| Crystal | Symmetry | Case | Functional | Conduction-band effective mass [m_0] |
|---|---|---|---|---|
| SiF4 (silicon tetrafluoride) | C2/c, monoclinic | - | LDA | 1.25 |
| CdAl4Sb4Se | R3m, rhombohedral | +2.4% uniaxial strain along [11-20], other dimensions held | LDA | 0.08 |